compound & space group & system & method & theoretical E$_{gap}$ [eV] \\
\hline
PtSiCSn & R3m & on the lattice of PbSiCSn & rev-vdW-DF2 & 0.00 \\